When a (0001)-oriented SnPtMg₂ surface (P6₃/mmc) (12.6 Å thick layer) is calculated with HSE06 hybrid DFT (remark: doubtful), the vacuum work function is 2.64 eV.
When a neutral K vacancy (6-fold site) in K2SnSe3 (P-1) (36-atom cell, from the pure elements) is calculated with DFT-LDA (remark: doubtful: it includes the strain energy of another functional's geometry), the defect formation enthalpy ΔHf is 3.62 eV.
We ran r²SCAN-L on vanadium-site As (12-fold site) in V₃B₂ (P4/mbm) (1 out of 18) and found that its N(E) within ~0.4 eV of EF is 0.389 states/eV per atom.
When Si-site Cd in pyrite-type SiN₂ (1 out of 16) is calculated with DFT-LDA (remark: doubtful: it includes the strain energy of another functional's geometry), the energy of substitution is 8.41 eV.
We ran DFT (PBEsol) on AgCo₇ (Cm) and found that its net magnetization is 1.41 μB/atom.
When a (100)-oriented NiCs₂Cl₅ surface (I4mm) (10.8 Å thick layer) is calculated with r2SCAN meta-GGA, the electron affinity is 5.90 eV.
When the (010) surface of Sn5Se4 (P21/c) (8.5 Å film) is calculated with HSE06 hybrid DFT (remark: doubtful: it includes the strain energy of another functional's geometry), the surface energy γ is 0.31 J/m^2.
When P-site As (site 2 of 2) in calcium monophosphide (CaP) (P-62m) (1 out of 36) is calculated with r2SCAN meta-GGA, the energy of substitution is 0.02 eV.
We ran mBEEF on a sheet of TaSe2H (R3m) (1 layer) and found that its ionization potential (IP) is 6.56 eV.
We ran SCAN+rVV10 on a neutral Te-on-Mo antisite in MoWS₃Te (R3m) (cell size N_atoms = 54) and found that its M_tot per cell is 2.002 μB and its largest local magnetic moment (spin contribution) is 0.160 μB.
We ran HSE06 hybrid DFT on a (100)-oriented AlAu₄Ti₃ surface (I4/mmm) (4.4 Å thick layer) (remark: doubtful: it includes the strain energy of another functional's geometry) and found that its surface energy γ is 1.38 J/m^2.
When Cu-site Ti (site 2 of 2) in ZnCu₂GeTe₄ (I-4) (1 out of 8) is calculated with optPBE-vdW (remark: doubtful: it includes the strain energy of another functional's geometry), the energy of substitution is -0.27 eV.
We ran HSE06 hybrid DFT on a (001)-oriented GaBiO₃ surface (P2₁/c) (11.3 Å thick layer) and found that its electron affinity is 2.22 eV.
We ran DD-RSH-CAM+SOC on hexagonal GaInO₃ (P6₃/mmc) and found that its calculated widest DOS gap near the Fermi level EF is 4.676 eV and its calculated highest occupied to lowest unoccupied eigenvalue gap is 4.676 eV. When GaInO3 (β-Ga2O3 type, C2/m) is measured, the band gap is 3.3 eV (approximate).
We ran r2SCAN meta-GGA on S-site P in RbSO₄F (P-1) (16.7% P-doped) and found that its a is 5.528 Å, its lattice constant b is 5.569 Å, its unit-cell edge length c is 7.540 Å, its average distance from the dopant site to its 3 nearest neighbors is 1.507 Å and its lattice volume change on a per-atom basis is 0.684 %.
When In-site Nb in rock-salt indium monoselenide (Fm-3m) (1 out of 16) is calculated with r²SCAN+SOC, the N(E) within ~0.4 eV of EF is 0.404 states/eV per atom.